{"compound": "NaWO3", "space_group": "Pm-3m", "method": "DFT (PBE)", "E_f [eV/atom]": -2.14}
{"compound": "Sn6GeSi9", "space_group": "R3m", "method": "DFT (PBEsol)", "E_f [eV/atom]": 0.17}
{"compound": "VMn3O8", "space_group": "Pmmm", "method": "DFT (PBE)", "E_f [eV/atom]": -1.87}
{"compound": "IrPtNiAl3", "space_group": "P4mm", "method": "MACE-MPA-0 (machine-learned potential)", "E_f [eV/atom]": -0.84}
{"compound": "CsO3Cl", "space_group": "P2_1/m", "method": "DFT-LDA", "E_f [eV/atom]": -0.99, "measured": "CsO3Cl (hexagonal, R3m): formation enthalpy -407 kJ/mol"}
{"compound": "TiRuAgAl", "space_group": "F-43m", "method": "DFT (PBEsol)", "remark": "doubtful: it includes the strain energy of another functional's geometry", "E_f [eV/atom]": -0.33}
{"compound": "ZrTi2CoSi4", "space_group": "Pm", "method": "DFT (PBEsol)", "E_f [eV/atom]": -0.65}
{"compound": "Sc2Ge2Te5", "space_group": "P3m1", "system": "P3m1 ordered phase, 36% dissimilar pairs", "method": "PET-MAD-S 1.6 (machine-learned potential)", "remark": "doubtful: it includes the strain energy of another functional's geometry", "E_f [eV/atom]": -0.77}
{"compound": "K2SeO", "space_group": "P6_3mc", "method": "DFT (PBE)", "E_f [eV/atom]": -0.99}
{"compound": "Nb2CGe", "space_group": "R-3m", "method": "SevenNet-0 (machine-learned potential)", "E_f [eV/atom]": -0.55}
{"compound": "NiGaAs", "space_group": "F-43m", "method": "DFT-LDA", "E_f [eV/atom]": -0.33}
{"compound": "Mg6N2PSb", "space_group": "P4/mmm", "method": "PBE+D3(BJ)", "remark": "doubtful: it includes the strain energy of another functional's geometry", "E_f [eV/atom]": -0.77}